Computed values

Sr$_{2}$CaO$_{3}$ (P$\bar{3}$m1, trigonal), Rb$_\text{Sr}$, 1 in 8 by r²SCAN -> substitution energy 5.19 eV
Ni$_{2}$In$_{3}$ (P$\bar{3}$m1, trigonal), Bi$_\text{In}$ (11-fold site), 1 in 18 by r²SCAN -> substitution energy 0.96 eV
Zn3S2Se (P-4m2), P substituting for S (site 2 of 2), 1 in 16 by PET-OMat-S (machine-learned potential) -> substitution energy 1.78 eV
Ru$_{3}$CoAgAl$_{5}$ (Cm, monoclinic), Pd$_\text{Ru}$ (next to 1 Ag, 7 Al, 2 Co and 4 Ru), 1 in 9 by PBEsol -> substitution energy -0.11 eV